DFT results

Calculations on an Al atom (in AlCl2; bonded to 2 Cl, and to 2 O of the surface) of the adsorbed product of the step O-H* + AlCl3 → O-AlCl2* + HCl on hydroxylated hexagonal La₂O₃(0001) (10.0 OH/nm²) (coverage 0.83 per nm²) with r²SCAN ΔSCF on r²SCAN+rVV10 geometries (remark: not checked against measurements; one of several forms of this termination; the surface is metastable, as it has a lower form; the product may have lower forms) yield an initial-state contribution to the Al 2p3/2 core-level shift relative to Al bonded to 3 Cl in gas-phase AlCl₃ of -3.64 eV.